{"formula": "MgS2Sn", "case": "sheet, +2% uniaxial strain along a shortest lattice vector", "xc": "DFT (r2SCAN)", "remark": "doubtful", "ionisation energy [eV]": 6.32}
{"formula": "PdPtS2Se2", "case": "sheet, +1.5% uniaxial strain along a shortest lattice vector", "xc": "DFT (r2SCAN)", "remark": "doubtful", "ionisation energy [eV]": 5.92}
{"formula": "ClPW", "case": "sheet", "xc": "DFT (PBE)", "remark": "doubtful", "ionisation energy [eV]": 6.28}
{"formula": "As2Se3", "case": "sheet, +2.4% uniaxial strain in its plane, at right angles to a shortest lattice vector, other dimensions held", "xc": "DFT (r2SCAN)", "ionisation energy [eV]": 5.37}
{"formula": "PtSe2Te2Zr", "case": "sheet, -1.5% biaxial strain in its plane", "xc": "revTPSS", "remark": "doubtful", "ionisation energy [eV]": 4.68}
{"formula": "BiS3Sb", "case": "sheet, -1.5% uniaxial strain in its plane, at right angles to a shortest lattice vector", "xc": "DFT (r2SCAN)", "remark": "doubtful", "ionisation energy [eV]": 6.19}
{"formula": "tin diselenide", "case": "sheet, +1% biaxial strain in its plane", "xc": "DFT (PBE)", "ionisation energy [eV]": 6.13}
{"formula": "arsenic telluride", "case": "sheet, -0.8% biaxial strain in its plane", "xc": "r²SCAN+D3(BJ)", "ionisation energy [eV]": 4.74}
{"formula": "BiMnSbTe4", "case": "sheet", "xc": "rSCAN", "ionisation energy [eV]": 4.93}
{"formula": "MoSeTe", "case": "sheet, -1.2% biaxial strain in its plane", "xc": "HSE06@PBE", "remark": "doubtful", "ionisation energy [eV]": 5.59}
{"formula": "WSSe", "case": "sheet", "xc": "DFT (PBE)", "remark": "doubtful", "ionisation energy [eV]": 5.80}
{"formula": "MgO2Pb", "case": "sheet, +1% biaxial strain in its plane", "xc": "HSE06@PBE", "remark": "doubtful", "ionisation energy [eV]": 5.07}
{"formula": "InSbSeTe2", "case": "sheet", "xc": "hybrid DFT (HSE06)", "remark": "doubtful", "ionisation energy [eV]": 5.74}
{"formula": "Bi2Sc2SeTe5", "case": "sheet", "xc": "HSE03", "remark": "doubtful", "ionisation energy [eV]": 4.93}
{"formula": "HfS2", "case": "sheet, on the lattice of HfSe2", "xc": "DFT (PBE)", "ionisation energy [eV]": 6.63}
{"formula": "ordered W0.75Mo0.25O2", "case": "sheet", "xc": "HSE06@PBE", "ionisation energy [eV]": 6.78}
{"formula": "Br4Cr4OS3", "case": "sheet, +2% biaxial strain in its plane", "xc": "PBE+U", "ionisation energy [eV]": 6.48}
{"formula": "In2TeSe", "case": "sheet", "xc": "DFT (PBE)", "remark": "doubtful", "ionisation energy [eV]": 5.44}
{"formula": "GeSSe", "case": "sheet, -1.5% biaxial strain in its plane", "xc": "hybrid DFT (HSE06)", "remark": "doubtful: the k-mesh, or the interpolation on it, may be too coarse", "ionisation energy [eV]": 5.84}
{"formula": "As2STe2", "case": "sheet", "xc": "PBE+D3", "remark": "doubtful", "ionisation energy [eV]": 5.89}
{"formula": "YInSe2Cl2", "case": "sheet", "xc": "HSE06@PBE", "remark": "doubtful", "ionisation energy [eV]": 7.15}
{"formula": "Sc2Ge2Se5", "case": "sheet, +2% biaxial strain in its plane", "xc": "hybrid DFT (HSE06)", "ionisation energy [eV]": 6.01}
{"formula": "germanium monosulfide", "case": "sheet", "xc": "rev-vdW-DF2", "ionisation energy [eV]": 5.06}
{"formula": "gallium selenide", "case": "sheet", "xc": "DFT (PBEsol)", "ionisation energy [eV]": 5.87}